Computed values

At the LDA level, a (001)-oriented surface of alpha-cristobalite-like CO2 (4.2 Å film) shows an ionization potential of 9.29 eV.
According to SevenNet-l3i5 (machine-learned potential), a neutral vacant calcium site in perovskite CsCaF3 (35-atom cell, from the pure elements) has a formation energy of 12.19 eV.
At the MS2 level, MgAl (space group R-3m) shows a density of states within about 0.2 eV of the Fermi level of 0.420 states/eV per atom and a mean Fermi velocity of 11.46 10⁵ m/s.
According to rev-vdW-DF2, a sheet of BiCrS2Br2 (space group Pmm2) (1 layer) (remark: doubtful) has a work function of 6.12 eV.